DFT results

formula & space group & case & functional & remark & result \\
\hline
antimony(0001) in contact with magnesium fluoride (101) (rutile structure) & - & - & r2SCAN+rVV10 & - & interfacial separation 2.84 Å \\
La2MnN3 & Immm & - & r2SCAN + spin-orbit coupling & - & orbital contribution to the Mn magnetic moment with spins oriented along the c axis 0.001 Bohr magnetons \\
hexagonal rubidium hexafluoromanganate(IV) & - & - & r2SCAN+U & - & rms vibrational amplitude of rubidium along a single axis at T = 298 K 0.140 Å; rms vibrational amplitude of manganese along a single axis at T = 298 K 0.115 Å; rms vibrational amplitude of fluorine along a single axis at T = 298 K 0.150 Å \\
BaTeS3 & Pnma & - & r2SCAN + spin-orbit coupling & - & Seebeck coefficient S_b of the undoped material at 900 K -415 μV/K; intrinsic S_cc(900 K) 530 μV/K \\
Y2Au2Sn & P42/mnm & 197Au Mössbauer spectrum & r2SCAN & - & ΔE_Q(Au) -1.12 mm/s; EFG V_zz (Au) -10.5 ×10²¹ V/m²; Au quadrupolar asymmetry parameter η_Q 0.15 \\
Li4MnCr3O8 & C2/m & - & r2SCAN & - & paramagnetic Curie temperature θ_p -251 K \\
AuSO4 (gold(II) sulfate) & P-1 & - & r2SCAN+rVV10 & - & rms vibrational amplitude of gold along a single axis at T = 0 K 0.038 Å; rms vibrational amplitude of sulfur along a single axis at T = 0 K 0.045 Å; rms vibrational amplitude of oxygen along a single axis at T = 0 K 0.065 Å \\
Cu2PtBr5 & P1 & - & r2SCAN+rVV10 shifted to the HSE06 gap & - & direct contribution to the absorption coefficient at 589 nm 22 per μm \\
In3AlAs4 & P-43m & Cr on In's site & HSE06 & - & luminescence band width at room temperature for capture of an electron by the defect with charge 0 0.26 eV \\
α-magnesium pyrovanadate & P21/c & Mg on the vanadium site (Mg_V), site 4e at 0.36 0.74 0.03, in the growth that favours it most & r2SCAN with HSE06 band edges & - & formation energy with the Fermi level at midgap 4.45 eV \\
Fe5Co6Ir & Cmmm & - & r2SCAN + spin-orbit coupling & - & μ_orb of Ir (spins ∥ a) 0.188 Bohr magnetons; orbital contribution to the Ir magnetic moment with spins oriented along the c axis 0.179 Bohr magnetons \\
orthorhombic perovskite barium hafnium sulfide & - & - & HSE06 + spin-orbit coupling & - & intrinsic S at 900 K -798 μV/K \\
IrBiAs & P21/c & - & r2SCAN & - & EFG V_zz (Ir) 9.97 ×10²¹ V/m²; Ir quadrupolar asymmetry parameter η_Q 0.65; size of the Ir NMR quadrupolar coupling C_Q 197 MHz; highest nuclear quadrupole resonance frequency of iridium 105 MHz \\
CuAu-ordered copper indium sulfide & - & F-for-S substitution (FS) & HSE06 & further charges may be stable & transition level (+1/−1) above E_v 1.15 eV; transition level (+1/−1) below E_c 0.08 eV \\
a-Ta28.57O71.43 & - & interstitial Ag atom (Ag_i) & HSE06 & this method failed its lab check; a learned potential made the glass & standard deviation of the (+2/+1) charge transition level above the VBM across sites 0.11 eV \\
Cs3U2S7 & C2/m & - & r2SCAN+rVV10 & - & average volume per atom 29.8 Å³ per atom \\
CaBiMn2O6 & Pmn21 & - & r2SCAN+U & - & A^U 1.3 \\
In on β-Ga2O3(100) & - & - & r2SCAN & - & interfacial energy per unit area (γ_int) 0.90 J m⁻² \\
Pt2B & Fddd & - & r2SCAN & - & EFG V_zz (Pt) 5.10 ×10²¹ V/m²; Pt quadrupolar asymmetry parameter η_Q 0.95 \\
zinc-blende InP & F-43m & W on In's site & HSE06 & - & zero-phonon transition energy for hole capture by the q = 0 defect 1.12 eV; lattice relaxation energy for hole capture by the 0 charge state 0.11 eV; PL peak position for radiative hole capture by the 0 charge state 1.01 eV; emission FWHM at room temperature for hole capture in charge state 0 0.18 eV \\
ZnS & P3m1 & holes & HSE06 + spin-orbit coupling & - & thermoelectric power at 900 K and a carrier density of 1e+18 cm⁻³ 720 μV/K; thermoelectric power at 900 K and a carrier density of 1e+19 cm⁻³ 522 μV/K; thermoelectric power at 900 K and a carrier density of 1e+20 cm⁻³ 327 μV/K; thermoelectric power at 900 K and a carrier density of 1e+21 cm⁻³ 149 μV/K \\
gallium nitride/AlO1.29N0.14 interface & - & - & r2SCAN & a learned potential made the glass & gate insulator density ρ_ins 3.122 g/cm³; electronic dielectric constant of the gate insulator 2.936 \\
Fe2CoPt8 & C2/m & - & r2SCAN + spin-orbit coupling & - & magnetocrystalline anisotropy K 1.18 MJ/m³; magnetocrystalline anisotropy energy 0.39 meV per magnetic atom; μ₀H_K 3.5 T; magnetic hardness parameter κ 1.44; theoretical maximum energy product 142 kJ/m³ \\
Mn2(SO4)3 (manganese(III) sulphate) & R-3 & at 600 K & r2SCAN+U & - & lattice contribution to the thermal conductivity 1.4 W/m-K; κ_lat without phonon-isotope scattering 1.4 W/m-K; thermal diffusivity α (lattice only) 0.49 mm²/s; heat-capacity-weighted anharmonic linewidth (% of frequency) 4.1 \\
K4Au2SbAs & Amm2 & - & r2SCAN+rVV10 & - & EFG V_zz (Au) -49.4 ×10²¹ V/m²; Au quadrupolar asymmetry parameter η_Q 0.10; size of the Au NMR quadrupolar coupling C_Q 653 MHz; highest nuclear quadrupole resonance frequency of gold 327 MHz \\
tetragonal scheelite bismuth orthovanadate & - & Bi on the vanadium site (Bi_V), in the growth that favours it most & r2SCAN with HSE06 band edges & further charges may be stable & E_f(q = 0, E_F = E_VBM) 1.96 eV; E_f(q = -1, E_F = E_VBM) 3.69 eV; E_f(q = -2, E_F = E_VBM) 5.22 eV \\
cubic antiperovskite Ca3GeO & - & O on the Ge site (OGe) & HSE06 & further charges may be stable & donor level (+1/0) above E_v 0.23 eV; donor level (+1/0) below E_c 0.25 eV \\
ZnSb2O4 & P42/mbc & F on O's site, site 8h at 0.14 0.4 0, in the growth that favours it most & r2SCAN with HSE06 band edges & - & formation energy with the Fermi level at midgap -0.09 eV \\
Pd3Cu4Au & P4/mmm & - & r2SCAN & - & EFG V_zz (Au) -7.06 ×10²¹ V/m²; Au quadrupolar asymmetry parameter η_Q 0.00; size of the Au NMR quadrupolar coupling C_Q 93.3 MHz; highest nuclear quadrupole resonance frequency of gold 46.7 MHz \\
Ag14AuAs & Amm2 & - & r2SCAN & - & EFG V_zz (Au) -6.02 ×10²¹ V/m²; Au quadrupolar asymmetry parameter η_Q 0.33; size of the Au NMR quadrupolar coupling C_Q 79.6 MHz; highest nuclear quadrupole resonance frequency of gold 40.5 MHz \\
scheelite-type yttrium orthovanadate & - & interstitial H atom (H_i) & DD-RSH-CAM & - & donor level (+1/0) above E_v 2.90 eV; donor level (+1/0) below E_c 2.82 eV \\
CePd2Ge2 & I4/mmm & - & r2SCAN & - & constant-volume heat capacity at 50 K 53.0 J/(mol K); constant-volume heat capacity at 100 K 93.0 J/(mol K); constant-volume heat capacity at 200 K 115.0 J/(mol K); constant-volume heat capacity at 298 K 120.0 J/(mol K); constant-volume heat capacity at 600 K 123.5 J/(mol K); constant-volume heat capacity at 1000 K 124.5 J/(mol K) \\